Computed values

| Compound | Symmetry | System | Functional | Remark | Result |
|---|---|---|---|---|---|
| a shorted capacitor of wurtzite GaN (0001) between WSi2(110) electrodes | - | 8 cation planes thick, tetragonal WSi2 strained to fit the film, abrupt single-domain model, planes counted from the interface that the polarization points away from | r2SCAN+rVV10 | not checked against measurements; the electrode is strained by up to 6.1%; an electrode reconstructed | plane-resolved DOS at E = EF in cation plane no. 7 0.017 per eV per cation; plane-resolved DOS at E = EF in cation plane no. 8 0.050 per eV per cation |
| gaseous Rh(acac)3⁻ | - | doublet, anion of: tris(acetylacetonato)rhodium | ωB97X-D3(BJ) | - | vibrational zero-point energy 9.207 eV |
| amorphous In-Ga-Zn oxide (In:Ga:Zn = 1:1:2) | - | Zn atom (neighbours O at 1.90, 1.94, 1.98 and 2.07 Å; nearest metal Zn at 2.92 Å), defect-free, quenched sample 2 | r2SCAN meta-GGA | not checked against measurements; a learned potential made the glass | initial-state Zn 1s core-level binding energy shift relative to the Zn average in the defect-free film -0.51 eV |
| wurtzite GaN | P63mc | Tc on Ga's site, in its lowest form at each charge | HSE06 hybrid DFT | not checked against measurements | minimum principal component of the elastic dipole tensor, charge state +1, Fermi level at the valence band maximum (positive for expansion) 0.8 eV; P2 (principal elastic dipole components ordered P1 ≤ P2 ≤ P3, positive = expansive), q = +1, EF = E_VBM 5.3 eV; largest eigenvalue of the defect force-dipole tensor at charge +1, with the Fermi level at the valence band edge (positive when the defect expands the lattice) 6.7 eV |
| Si-Br hydrolysis of Si(SiH3)3-Br by H2O (halogen-etched Si cluster model, aqueous) | - | +3 explicit H2O, pure H2O, associative | LC-ωPBE-D3(BJ)/SMD//B3LYP-D4 | this method missed its lab check; no saddle was found, so a constrained structure stands in for it | Gibbs free energy change at 25 °C from the separated reactants to transition state 1 (Si-O bond-forming step) 24.1 kJ mol⁻¹ |
| Ir | Fm-3m | suspended (110)-oriented film, 1.09 nm in thickness,, 8-atomic-layer slab, ordered O adsorption on the top side at a coverage of 9.5 × 10¹⁴ atoms/cm², conduction along [001] at 300 K | r2SCAN meta-GGA | not checked against measurements | ballistic Landauer conductance per width 14.9 G₀/nm; area-normalized ballistic conductance 1.06 ×10¹⁵ S/m²; ballistic conductance per unit area relative to bulk 0.524; ratio of electrical conductivity to that of the bulk for a common constant relaxation time 0.234 |
| Al-terminated D023 Al3Zr(101) with a flat, clean surface | - | cut with its top layer 0.49 Å above the next (Al) layer, termination variant 1, primitive surface cell | LAK + Boltzmann transport | the same calculation in r2SCAN missed its lab check on pure metals | 1 - p (0 for a specular surface) 0.514; current-direction-averaged slope of film resistivity versus inverse thickness per surface, thick-film limit 24.59 μΩ cm nm; thickness-normalised excess resistivity Δρ·d for one surface of a thick film, current in the [010] direction 5.82 μΩ cm nm; thickness-normalised excess resistivity Δρ·d for one surface of a thick film, current in the [10-1] direction 43.61 μΩ cm nm; diffuse scattering fraction 1 - p before relaxation (0 for specular scattering) 0.520; Δρ·d per surface, thick-film limit, p = 0 47.87 μΩ cm nm |
| bare ruthenium(0001) | - | (dimethylamino)dimethyl(octyl)silane adsorbed, surface cell area 1.57 nm² | optB88-vdW//r2SCAN+rVV10 | not checked against measurements; crowded by its periodic images | molecular ΔE_ads (negative for binding) -2.05 eV |
| one chlorine atom introduced into the amorphous Ti37Al27C36 structure | - | average over simulation cells, lowest-energy site half occupied, in equilibrium with Cl2 treated as an ideal gas | RPBE on rescaled r2SCAN geometries | not checked against measurements; a site's energy may be too low, if the glass itself settled; a most stable site has a host atom moved to another place, and a lower one may have been missed; a learned potential made the glass | common logarithm of the gas pressure p (bar) at 25 °C 3.7; common logarithm of the gas pressure p (bar) at 100 °C 4.8; common logarithm of the gas pressure p (bar) at 400 °C 6.5 |
| amorphous In-Ga-Zn oxide (In:Ga:Zn = 10:1:1) | - | In atom (neighbours O at 2.01, 2.04, 2.11, 2.37 and 2.40 Å; nearest metal In at 3.06 Å; 2.48 Å from the defect) at an O vacancy (charge +2; the missing O was bonded to 3 In; nearest metals In at 2.3 Å, In at 2.5 Å, In at 3.0 Å, In at 3.2 Å and In at 3.5 Å) | r2SCAN ΔSCF | not checked against measurements; a learned potential made the glass; without the cell's charged background, about 0.2 eV higher per unit of positive charge | In 3d binding energy relative to the average for indium in the defect-free film 0.60 eV |
| Al3Nb | I4/mmm | Nb on Al's site paired with one Al vacancy, D022 structure | r2SCAN meta-GGA | not checked against measurements; uses lower magnetic states in which it wasn't relaxed | migration volume in the basal plane 1.3 Å^3; harmonic TST attempt frequency (Vineyard) for basal-plane hops 16 THz; absolute value of the imaginary vibrational frequency at the transition state for diffusion within the basal plane 3.8 THz |
| electron-induced dipolar dissociation of gaseous SOF3 into F⁻ and SOF2⁺ | - | - | B2GP-PLYP-D3(BJ)//ωB97X-D3(BJ) | not checked against measurements | thermodynamic threshold energy at 0 K 9.73 eV |